At the LAK on r2SCAN geometries level, an O atom (bonded to 4 In; 1.98 Å from the defect) at an O vacancy holding one H (charge -1; as H on metal; the missing O was bonded to 3 In; nearest metals In at 1.7 Å, In at 2.0 Å, In at 2.3 Å, In at 2.9 Å and Zn at 3.4 Å) in amorphous oxide of In and Zn in the atomic ratio 5:1 (remark: such values missed their lab check; a learned potential made the glass; the structure isn't a minimum in HSE06; it may ionize in a larger cell; metals trap two of the electrons, and in HSE06 such forms are almost never as stable as charge +1) shows a ¹⁷O quadrupole coupling constant (C_Q) of -1.71 MHz.
According to PBEsol on HSE06 geometries, the Fe–Cd complex (Fe_Ga–Cd_Ga) in hexagonal gallium(III) nitride (charge -1, spin 5/2, about Cs symmetry, nucleus: N with 1 Fe at 1.90 Å, 2 Ga at 1.90 Å and 1 Cd at 2.19 Å, 1.9 Å from the atom with the most spin) has a ¹⁴N Fermi contact hyperfine constant of 5.47 MHz, a ¹⁴N dipolar HFCC A_dip (A∥ = A_iso + 2A_dip) of 0.72 MHz, a quadrupolar coupling constant C_Q for nitrogen-14 of 0.60 MHz and a net unpaired spin inside the atomic Voronoi polyhedron of 0.267 electrons.